Calculations on La4Cu3Ge (space group Pmm2) (+2.4% biaxial strain in the (001) plane) with DFT-LDA yield a calculated band gap of 0.00 eV.
Calculations on GdYIr3Ga (space group R3m) with r2SCAN+SOC yield a magnetic moment of 1.18 μB per atom.
With r2SCAN-L, we obtain for 4H-Ag ((0001) plane strained biaxially by -2%) a density of states within about 0.2 eV of the Fermi level of 0.276 states/eV per atom, a mean Fermi velocity of 13.84 10⁵ m/s and a mean in-plane stress, positive in tension of -3.558 GPa.
Calculations on orthorhombic Al4As4InSb (space group Imm2) with PET-OMat-S (machine-learned potential) yield a volume of 25.9 Å³ per atom.
Calculations on tetragonal Co2Ge2Y (space group I4/mmm) ((001) plane strained biaxially by -3%) with BEEF-vdW yield a calculated band gap of 0.00 eV.
With r2SCAN meta-GGA, we obtain for SrAu2Zn (space group R-3m) (on the lattice of SrRh2Zn) (remark: without LO-TO splitting) a highest zone-center phonon of 191 cm⁻¹.
With DFT (PBEsol), we obtain for tetragonal AgInLa6Zn4 (space group I4/mmm) (uniaxial strain ∥ [001]: -1.2%) a lowest optical phonon at the zone centre (negative if imaginary) of 25.04 cm⁻¹.
Calculations on tetragonal AgIn2Zn (space group P4mm) with AM05 (remark: doubtful) yield a mean Fermi velocity of 10.83 10⁵ m/s.
Calculations on tetragonal AlHf2Ti (space group P4/mmm) with MACE-MPA-0 (machine-learned potential) yield a bulk modulus of 120 GPa.
With r2SCAN meta-GGA, we obtain for monoclinic CaO6Ta2 (space group C2/m) (remark: doubtful) a hole mass (harmonic mean over directions) of 1.420 m_e.
With r2SCAN meta-GGA, we obtain for Sc6SbAs3Se2 (space group C2) a mean distance from the Sc site to its 6 nearest neighbours of 2.773 Å.
Calculations on trigonal C4Mo2SiTi (space group P3m1) with MN15-L yield a density of states within about 0.2 eV of the Fermi level of 0.224 states/eV per atom.